First-principles data

When C15H12CdN4O4 in P-1, No. 2 is calculated with r²SCAN+rVV10, the bulk elastic modulus is 21 GPa. When Sc5Pt2Au in Pbam is calculated with r2SCAN meta-GGA, the unscreened free-carrier plasma energy ħω_p is 2.24 eV, the lowest bare plasma energy over all polarisations is 1.86 eV, the lowest plasmon frequency is 12.53 eV, the plasmonic quality factor −ε_1/ε_2 at 633 nm is 0.23, the solar absorptance of an opaque sample is 46 % and the visible light transmittance of a 10 nm film is 37 %. We ran r²SCAN+rVV10 on CsRb2LaBr6 in P21/c, No. 14 and found that its electron DOS effective mass is 34 m₀, its N_c at 300 K is 5.1e+21 per cm³, its energy separation to the next conduction band is 0.00 eV, its valence-band hole effective mass is 10 m₀, its hole DOS effective mass is 13 m₀ and its effective DOS N_v (T = 300 K) is 1.2e+21 per cm³. We ran r2SCAN meta-GGA on NiRh4 in Immm, No. 71 and found that its real part of the dielectric constant at a wavelength of 633 nm is -35 and its imaginary part of the dielectric constant at a wavelength of 633 nm is 32.